Calculated properties

r2SCAN run on IrPtGa₄ (space group I4₁/amd) finished: formation energy = -0.53 eV per atom